crystal  space group  method  energy relative to the Pnma structure [meV/atom]
WP  Fm-3m  MACE-MPA-0 (machine-learned potential)  873.1